## AgBSe2 [P-1], 2D sheet, 1 layer thick
GW (G0W0@r2SCAN) results
calculated direct band gap: 3.511 eV